Computed values

Q: What does rev-vdW-DF2//r2SCAN+rVV10 give for the etch step (*N)2(*NH)SiF + HF(g) → (*N)2SiF2···*NH2 (HF adding across the Si-N back bond (to *NH)) on β-Si3N4(0001) with 6.0 OH and 6.0 NH per nm² (1.50 nm² cell) (remark: not checked against measurements; the surface is metastable, as it has a lower form)?
A: The adsorption energy before reaction (negative if bound) is -0.58 eV.

Task: estimate the ωB97M-V//r2SCAN+rVV10 result for the etch step *Ti + *OH + HCl(g) → *Ti-Cl + H2O(g) (HCl turning OH into H2O; once the site has reacted with 1 HCl) on bare anatase TiO2(001) (1.28 nm² cell) (remark: not checked against measurements; the surface is metastable, as it has a lower form).
Answer: adsorption energy before reaction (negative if bound) -0.23 eV

Q: What does RPBE//r2SCAN+rVV10 give for the etch step (*Ge)2(*SiH)Ge• + CCl4(g) → (*Ge)2(*SiH)GeCl + CCl3(g) (the dangling bond taking Cl from CCl4) on dimerized Si0.5Ge0.5(100)-(2×1) with all dimer atoms singly capped by hydrogen (1.22 nm² cell) (remark: not checked against measurements; one random arrangement of the alloy)?
A: The adsorption energy before reaction (negative if bound) is 0.09 eV, the reaction energy (from the separated reactants to the separated products) is -0.82 eV, the reaction energy (from the separated reactants to the adsorbed products, before desorption) is -0.68 eV and the desorption energy of the gaseous product is -0.14 eV.

Task: estimate the r2SCAN+rVV10 result for the reaction SiH2Cl2(g) + NH2* → NH(SiH2Cl)* + HCl(g) (exchange with a surface group; the two bonds swap partners) at a surface Ga atom on otherwise clean (10-10)-oriented GaN surface (a neighbouring N bears H, 1.32 nm² cell) (remark: not checked against measurements).
Answer: adsorption energy before reaction (negative if bound) -1.13 eV, reaction energy (from the separated reactants to the separated products) -0.43 eV, reaction energy (from the separated reactants to the adsorbed products, before desorption) -0.75 eV and desorption energy of the gaseous product 0.32 eV

Task: estimate the RPBE//r2SCAN+rVV10 result for the reaction Si-H* + SiH2(NMe2)2 → Si-SiH2(NMe2)* + HNMe2 (ligand exchange on a hydrogen-ended surface) on 2×1-reconstructed Si(100) surface with each dimer atom capped by a single hydrogen atom (1.18 nm² cell) (remark: not checked against measurements).
Answer: adsorption energy before reaction (negative if bound) 0.49 eV and reaction energy (from the separated reactants to the separated products) 0.41 eV

Task: estimate the rev-vdW-DF2//r2SCAN+rVV10 result for the reaction O-SiMe(OMe)2* + O3 → O-Si(OMe)2(OOOMe)* (oxidant's insertion; following O-H* + SiMe(OMe)3 → O-SiMe(OMe)2* + MeOH; the grafted Si is bonded to one O of the surface) on α-cristobalite SiO2(101) with 4.9 single silanols per nm² (1.63 nm² cell) (remark: not checked against measurements).
Answer: adsorption energy before reaction (negative if bound) -0.25 eV

Q: What does rev-vdW-DF2//r2SCAN+rVV10 give for the reaction SiH3CH3(g) + H* → SiH2CH3* + H2(g) (exchange with a surface group; the two bonds swap partners) at a surface Sn atom next to Ge on Ge(001) surface with a 2×1 surface unit cell and H termination (2.56 nm² cell) (remark: not checked against measurements)?
A: The adsorption energy before reaction (negative if bound) is -0.24 eV, the reaction energy (from the separated reactants to the separated products) is -0.44 eV, the reaction energy (from the separated reactants to the adsorbed products, before desorption) is -0.47 eV and the desorption energy of the gaseous product is 0.02 eV.

Q: What does rev-vdW-DF2//r2SCAN+rVV10 give for the etch step CHF3(g) → CHF (on 1 Ni) + 2 F (each on 1 Al) (CHF3 breaking its C-F bond) on clean (110) surface of NiAl (0.92 nm² cell) (remark: not checked against measurements)?
A: The adsorption energy before reaction (negative if bound) is -0.16 eV and the reaction energy (from the separated reactants to the product) is -1.35 eV.